Calculated properties

Within r²SCAN+rVV10, the reaction B-O + NH3 → B-NH2 + H-O of one molecule with one B-O bond in Si$_{30}$B$_8$O$_{72}$ glass (a borosilicate with cation ratio B:Si = 4:15) (at one 1.36 Å bond of the attacked BO3 unit, selected for low transition-state energy, the leaving O bridging 1 B and 1 Si at an angle of 141°) (remark: this method missed its lab check on reaction energies; the glass is a bond-switching model) is found to have a Δ$_r$G at 25 °C and gas partial pressures of 1 bar each of 0.21 eV, a Δ$_r$G at 400 °C and gas partial pressures of 1 bar each of 0.81 eV and a Δ$_r$G at 900 °C and gas partial pressures of 1 bar each of 1.56 eV.
Within r²SCAN+rVV10, the reaction Si-H + CH3OH → Si-OCH3 + H2 of one molecule with one Si-H bond in Si$_{36}$N$_{22}$C$_{28}$H$_{54}$ model of a-SiCN:H at 39 at% H (single typical site, bond length 1.49 Å, target Si coordination: 1 H, 2 N, 1 C, leaving H coordination: 1 Si) (remark: this method missed its lab check on reaction energies; the glass is a bond-switching model) is found to have a G(products) − G(reactants) at 25 °C with the by-product in the gas phase and each gas at 1 bar of -0.98 eV, a G(products) − G(reactants) at 400 °C with the by-product in the gas phase and each gas at 1 bar of -0.78 eV and a G(products) − G(reactants) at 900 °C with the by-product in the gas phase and each gas at 1 bar of -0.58 eV.
Within r²SCAN+rVV10, the reaction La-O + HF → La-F + H-O of one molecule with one La-O bond in amorphous La2Si2O7 (at one 2.51 Å bond picked as typical, with the attacked La bonded to 7 O, and the leaving O to 1 Si and 2 La at angles of 97° and 136° to the bond) (remark: this method missed its lab check on reaction energies; a learned potential made the glass; other bonds change too; the search is unsure in glasses with a metal; the molecule falls apart with no barrier) is found to have a Δ$_r$G at 25 °C and gas partial pressures of 1 bar each of -0.35 eV, a Δ$_r$G at 400 °C and gas partial pressures of 1 bar each of 0.23 eV and a Δ$_r$G at 900 °C and gas partial pressures of 1 bar each of 0.98 eV.
Within r²SCAN+rVV10, the reaction Si-N + HF → Si-F + H-N of one molecule with one Si-N bond in amorphous silicon nitride with excess silicon and 13 at.% incorporated H (SiN:H, simulated as Si$_{52}$N$_{56}$H$_{16}$) (one representative scissile bond of 1.71 Å making angles of 115° and 118° at N, first shells: 1 H and 3 N around the attacked Si, 3 Si around the leaving N) (remark: this method missed its lab check on reaction energies; the glass is a bond-switching model; the attacked bond doesn't fully break) is found to have a Δ$_r$G at 25 °C and gas partial pressures of 1 bar each of 1.32 eV, a Δ$_r$G at 400 °C and gas partial pressures of 1 bar each of 1.93 eV and a Δ$_r$G at 900 °C and gas partial pressures of 1 bar each of 2.72 eV.
The reaction Si-O + H2 → Si-H + H-O of one molecule with one Si-O bond in organosilicate glass (SiCOH) with 25% of its bridges as Si-CH$_2$-Si (Si$_{32}$C$_{16}$O$_{48}$H$_{32}$ model) (for one 1.63 Å Si–O bond selected for low transition-state energy, attacked Si coordinated by 3 O and 1 C, leaving O by 2 Si, Si–O–Si angle 138°) was studied in r²SCAN+rVV10 (remark: this method missed its lab check on reaction energies; the glass is a bond-switching model), where its Δ$_r$G at 25 °C and gas partial pressures of 1 bar each equals 1.63 eV, its Δ$_r$G at 400 °C and gas partial pressures of 1 bar each equals 2.09 eV and its Δ$_r$G at 900 °C and gas partial pressures of 1 bar each equals 2.71 eV.
Within r²SCAN+rVV10, the reaction Si-O + H2O → Si-OH + H-O of one molecule with one Si-O bond in a-ZrSiO$_4$ (attack at Si with 4 O nearest neighbors, breaking a typical 1.64 Å bond to O, which has 1 Si and 2 Zr neighbors and bond angles of 113° and 132° with that bond) (remark: this method missed its lab check on reaction energies; a learned potential made the glass; other bonds change too; the search is unsure in glasses with a metal) is found to have a Δ$_r$G at 25 °C and gas partial pressures of 1 bar each of 0.67 eV, a Δ$_r$G at 400 °C and gas partial pressures of 1 bar each of 1.31 eV and a Δ$_r$G at 900 °C and gas partial pressures of 1 bar each of 2.11 eV.
The reaction Si-H + H2O → Si-OH + H2 of one molecule with one Si-H bond in amorphous Si$_{40}$C$_{44}$H$_{60}$ (SiC:H, [H] = 42 at.%) (for a single 1.48 Å bond judged typical, the attacked silicon binding hydrogen at 1.48 Å and three carbon atoms at 1.85, 1.87 and 1.89 Å, the leaving hydrogen binding 1 Si) was studied in r²SCAN+rVV10 (remark: this method missed its lab check on reaction energies; the glass is a bond-switching model), where its G(products) − G(reactants) at 25 °C with the by-product in the gas phase and each gas at 1 bar equals -0.90 eV, its G(products) − G(reactants) at 400 °C with the by-product in the gas phase and each gas at 1 bar equals -0.78 eV and its G(products) − G(reactants) at 900 °C with the by-product in the gas phase and each gas at 1 bar equals -0.67 eV.
The reaction P-O + HF → P-F + H-O of one molecule with one P-O bond in amorphous phosphosilicate with a 1:8 phosphorus-to-silicon atom ratio (represented by Si$_{32}$P$_4$O$_{74}$) (one scissile bond of 1.58 Å selected for a low-lying transition state, with 4 O around the target P and 2 P around the leaving O, whose other bond is at 132° to it) was studied in r²SCAN+rVV10 (remark: this method missed its lab check on reaction energies; the glass is a bond-switching model), where its Δ$_r$G at 25 °C and gas partial pressures of 1 bar each equals 0.07 eV, its Δ$_r$G at 400 °C and gas partial pressures of 1 bar each equals 0.67 eV and its Δ$_r$G at 900 °C and gas partial pressures of 1 bar each equals 1.44 eV.